First-principles data

formula & symmetry & system & method & remark & surface energy σ [J m⁻²] & experiment \\
\hline
Ag3Cu & P4/nmm & (100) surface plane, d_slab = 8.5 Å & r2SCAN & - & 1.20 & - \\
BaAu5 & P6/mmm & (10-10) surface plane, d_slab = 4.0 Å & r2SCAN+rVV10 & doubtful: it includes the strain energy of another functional's geometry & 1.24 & - \\
Ni3Cu2 & R-3m & (10-11) surface plane, d_slab = 8.5 Å & optB88-vdW & doubtful: it includes the strain energy of another functional's geometry & 2.40 & - \\
RuPt5 & P4/mmm & (101) surface plane, d_slab = 8.0 Å & HSE12 & doubtful: it includes the strain energy of another functional's geometry & 2.19 & - \\
orthorhombic PtSi & Pnma & (110) surface plane, d_slab = 9.1 Å & WC & doubtful: it includes the strain energy of another functional's geometry & 1.80 & - \\
Y6Bi3TeSe2 & C2/m & (010) surface plane, d_slab = 19.2 Å & PBEsol & - & 1.02 & - \\
Cs3H2F & I4/mmm & (100) surface plane, d_slab = 10.8 Å & HSEsol & doubtful: it includes the strain energy of another functional's geometry & 0.23 & - \\
MgPt2Si2 & C2/m & (010) surface, 13.7 Å film & PBEsol & - & 2.14 & - \\
Sr4CaS5 & I4/mmm & (100) surface, 6.3 Å film & BLYP & doubtful: it includes the strain energy of another functional's geometry & 0.78 & - \\
PbCd2SeTe2 & Cm & (010) surface, 11.3 Å film & r2SCAN+SOC & doubtful: it includes the strain energy of another functional's geometry & 0.23 & - \\
theta-Al2O3 & C2/m & (100) surface, 22.9 Å film & r2SCAN+rVV10 & doubtful: it includes the strain energy of another functional's geometry & 1.01 & Al2O3 (phase not stated): mean surface energy = 0.905 J/m² (face) \\
TiNb2Mo & Fm-3m & (110) surface, 11.3 Å film & PET-OMAD-S (machine-learned potential) & - & 2.22 & - \\
Fe8N & I4/mmm & (101) surface, 8.3 Å film & r2SCAN & - & 2.53 & - \\
Pt5Cu & Cmmm & (010) surface plane, d_slab = 11.6 Å & PET-OMat-S (machine-learned potential) & - & 1.83 & - \\
In2HfO5 & Cmcm & (001) surface, 5.4 Å film & HISS+SOC & doubtful: it includes the strain energy of another functional's geometry & 1.29 & - \\
HfNi2Ga & Fm-3m & (110) surface, 6.4 Å film & r2SCAN & - & 1.81 & - \\
AgCu9 & Cmmm & (100) surface plane, d_slab = 5.5 Å & PBEsol & - & 1.70 & - \\
Ta6Al7 & R-3m & (10-11) surface, 4.4 Å film & r2SCAN & - & 2.22 & - \\
YAg8 & I4/mmm & (101) surface plane, d_slab = 7.6 Å & LDA & doubtful: it includes the strain energy of another functional's geometry & 1.18 & - \\
IrNi5 & C2/m & (110) surface, 12.8 Å film & r2SCAN & doubtful & 2.46 & - \\
In2O3 & C2/m & (001) surface, 13.2 Å film & LDA & doubtful: it includes the strain energy of another functional's geometry & 1.09 & - \\
TiMoAl2 & Imm2 & (100) surface plane, d_slab = 12.2 Å & HSE06 & doubtful: it includes the strain energy of another functional's geometry & 2.22 & - \\
ordered Mg0.5Zn0.5Sc & P4mm & (110) surface plane, d_slab = 4.4 Å & PBEsol & - & 1.12 & - \\
CaIn2Ga2 & I4/mmm & (100) surface plane, d_slab = 9.1 Å & PBEsol & - & 0.58 & - \\
Rb4SSe & P4/mmm & (101) surface, 9.0 Å film & PET-OMat-S+D3(BJ) (machine-learned potential) & - & 0.23 & - \\
ScPdSi & P-6m2 & (11-20) surface plane, d_slab = 6.3 Å & r2SCAN & doubtful: the cells may differ in a second way, such as a distortion that only some of them made, so their differences needn't come from the stated change & 1.70 & - \\
NaHS & R3m & (11-20) surface plane, d_slab = 11.1 Å & PET-MAD-S 1.6 (machine-learned potential) & - & 0.30 & - \\
Nb5Mo4Fe & P4/mmm & (101) surface, 9.3 Å film & r2SCAN & doubtful: it includes the strain energy of another functional's geometry & 3.16 & - \\
B5N4P & I-4 & (100) surface plane, d_slab = 12.1 Å & mBEEF & doubtful: it includes the strain energy of another functional's geometry & 3.62 & - \\
Hf2Zr3Rh3 & Immm & (100) surface plane, d_slab = 8.5 Å & HSE06 & doubtful: it includes the strain energy of another functional's geometry & 2.03 & - \\
Ru5Pt2 & Immm & (010) surface plane, d_slab = 7.6 Å & PBEsol & - & 3.06 & - \\
Sc2Co2Si & Immm & (100) surface, 3.8 Å film & LDA & doubtful: it includes the strain energy of another functional's geometry & 2.01 & - \\